Calculated properties

Pb$_5$ZnSeTe$_5$ [#156]
functional: vdW-DF2
remark: doubtful: it includes the strain energy of another functional's geometry
E$_{form}$: -0.4 eV/atom

Sc4NiPt2Cu [R-3m]
functional: r2SCAN meta-GGA
E$_{form}$: -0.9 eV/atom

C$_6$H$_8$N$_{10}$O$_{10}$ [#2], +0.5% biaxial strain parallel to (001)
functional: DD-PBE0
computed minimum direct energy gap: 5.115 eV

ordered Pd$_2$In$_{0.5}$Ga$_{2.5}$ [#8], shear strain of +4.5% between the [010] and [100] directions
functional: vdW-DF
density of states N(E) averaged over approximately E$_F$ ± 0.2 eV: 0.286 states/eV per atom

BaPd$_2$Si [#194], fixed BaCu$_2$Si cell
functional: PBEsol+DMFT
maximum dynamically screened moment of a d shell in the paramagnetic state: 0.019 μ_B
largest instantaneous d-electron local moment: 0.629 μ_B
quasiparticle mass enhancement factor m*/m$_b$: 1.007

ZnGa$_2$S$_2$TeSe [#1], uniaxially strained by -0.8% along [001]
functional: HSE06 hybrid DFT
a-axis lattice constant: 5.588 Å
b: 5.611 Å
c-axis length: 6.538 Å
mass density: 4.638 g/cm³
mean nearest-neighbour distance: 2.367 Å
shortest Ga–neighbor distance in the first coordination shell: 2.294 Å

MnIrCoSn [#216]
functional: MACE-MPA-0 (machine-learned potential)
speed of sound (longitudinal, polycrystalline): 4.564 km/s
polycrystalline transverse sound velocity: 1.940 km/s
θ$_D$ from elastic constants: 265.9 K

Ni$_2$CdZnSe$_4$ [#121]
functional: r2SCAN meta-GGA
mass density: 5.821 g/cm³
mean nearest-neighbour distance: 2.374 Å
a-axis lattice constant: 5.731 Å
c-axis length: 10.62 Å
average Ni-site bond length (4 nearest neighbors): 2.317 Å

La$_2$Y$_3$LuO$_9$ [#156]
functional: HSE06 hybrid DFT
computed E$_{gap}$: 5.6 eV

calcium metaborate [#66]
functional: HSE06 hybrid DFT
computed minimum direct energy gap: 7.451 eV
directionally averaged hole effective mass (harmonic mean): 1.315 m₀

Fe2Ir2Co2GaSi [P-4m2]
functional: DFT-LDA
V/N: 12 A^3/atom

ZrPtSe$_2$Te$_2$ [#164]
functional: vdW-DF-cx
remark: doubtful: it includes the strain energy of another functional's geometry
E$_{form}$: -0.6 eV/atom